With r2SCAN, we obtain for NbPd2(110) surface (I4/mmm) a surface energy of 1.85 J/m².
With r2SCAN, we obtain for Sc3Fe5Co(01-11) surface (P-3m1) a surface energy of 2.21 J/m².
With r2SCAN, we obtain for Nb2B(332) surface (I4/mcm) a surface energy of 3.01 J/m².
Calculations on Nb3Mo2Si3C(0001) surface (P63/mcm) with r2SCAN yield a surface energy of 2.44 J/m².